DFT results

Compound & Case & Functional & Remark & Net s spin on the atom (in its PAW sphere) [electrons] & Net p spin on the atom (in its PAW sphere) [electrons] \\
\hline
a-InGaZnO (In:Ga:Zn = 10:1:1) & O atom (neighbours Ga at 1.86 Å (which has 3 O), Zn at 2.08 Å (4 O), In at 2.20 Å (5 O), In at 2.39 Å (6 O); 2.21 Å from the defect) at an O vacancy (charge +1; the missing O was bonded to 2 Ga and 1 Zn; nearest metals Ga at 1.8 Å, Ga at 1.9 Å, Zn at 2.1 Å, Ga at 3.2 Å and In at 3.5 Å) & LAK on r²SCAN geometries & a learned potential made the glass; it may ionize in a larger cell; this form is never the stable one in HSE06 & 0.007 & 0.044 \\